In2O3:Pb (Ia-3, [Pb] = 9.5×10²⁰ cm⁻³, 3.12% of In sites) (neutral dopant in a periodic supercell, site coordinated by 6 O, undoped r2SCAN lattice parameters, site symmetry 2, without SOC) was studied in TASK on r2SCAN geometries (remark: not checked against measurements; another form is close in energy, and other methods may prefer it; its carriers are neither clearly free nor bound), where its total magnetization per dopant atom equals 0.87 Bohr magnetons, its on-site magnetic moment of lead equals 0.28 Bohr magnetons and its spin magnetic moment on the atoms coordinating Pb equals 0.45 Bohr magnetons.
Within LAK on r2SCAN geometries, heavily manganese-doped ZnO (P63mc, 2.78% of the zinc replaced, 1.2×10²¹ dopant atoms/cm³) (periodic neutral impurities, r2SCAN lattice of the undoped host, spin-orbit coupling neglected) (remark: not checked against measurements) is found to have a total magnetization per dopant atom of 5 Bohr magnetons, an on-site magnetic moment of manganese of 4.43 Bohr magnetons and a spin magnetic moment on the atoms coordinating Mn of 0.24 Bohr magnetons.
Within HSE06 on r2SCAN geometries, MgZnO2(Pmc21):Ce_Zn 12.5%, 2.6×10²¹ cm⁻³ (ordered alloy, periodic dopants in charge state q = 0, undoped lattice parameters from r2SCAN, w/o SOC) (remark: not checked against measurements; unreliable, as the coarse k-mesh may polarize the carriers falsely) is found to have a total magnetization per dopant atom of 1.02 Bohr magnetons, an on-site magnetic moment of cerium of 0.93 Bohr magnetons and a spin magnetic moment on the atoms coordinating Ce of -0.03 Bohr magnetons.
Within r2SCAN meta-GGA, 4H-SiC (P63mc) doped with 7.6×10²⁰ cm⁻³ Mg (1.56% of the C sublattice) (periodic array of neutral dopants, hexagonal site beside 4 Si, at the undoped r2SCAN lattice, site symmetry m, no SOC) (remark: not checked against measurements; another form is close in energy, and other methods may prefer it) is found to have a total magnetization per dopant atom of 2 Bohr magnetons, an on-site magnetic moment of magnesium of 0.09 Bohr magnetons and a spin magnetic moment on the atoms coordinating Mg of 0.53 Bohr magnetons.